DFT results

Formula & Functional & Remark & Surface-diffusion hop rate per path, second-lowest-barrier direction, 25 °C [s⁻¹] & Surface-diffusion hop rate per path, second-lowest-barrier direction, 100 °C [s⁻¹] & Surface-diffusion hop rate per path, second-lowest-barrier direction, 250 °C [s⁻¹] & Surface-diffusion hop rate per path, second-lowest-barrier direction, 400 °C [s⁻¹] \\
\hline
lone Ti ad-atom directly on InP(110), with no layer in between & transition-state theory on PBEsol with r²SCAN+rVV10's prefactor & the same calculation in r2SCAN+rVV10 missed its lab check on barriers; the adatom is only metastable, as it can enter the surface; the adatom is metastable, as it's lower once it enters or rearranges the surface; it lies within the top layers, so is no ordinary adatom; assumes that the spin changes freely along the path & 4.5e-27 & 3.8e-19 & 4.2e-10 & 4.4e-05 \\
a single W adatom on Cu(110) under 1.5% of biaxial tension & transition-state theory on RPBE with r²SCAN+rVV10's prefactor & not checked against measurements; the adatom is metastable, as it's lower once it enters or rearranges the surface; functionals disagree on its spin & 1.2e-15 & 3.8e-10 & 0.00072 & 2.1 \\
lone Ti ad-atom directly on RuAl(110), with no layer in between & transition-state theory on RPBE with rev-vdW-DF2's prefactor & the same calculation in r2SCAN+rVV10 missed its lab check on barriers & 1.4e-07 & 0.0012 & 38 & 12000 \\
F monomer on W(100) & transition-state theory on RPBE & the same calculation in r2SCAN+rVV10 missed its lab check on barriers; the prefactor is assumed, and may be tenfold off & 1.4e+06 & 3.7e+07 & 1.7e+09 & 1.6e+10 \\
F monomer on Rh(110) & transition-state theory on PBEsol & the same calculation in r2SCAN+rVV10 missed its lab check on barriers & 9.2e+08 & 4.8e+09 & 3.2e+10 & 9.1e+10 \\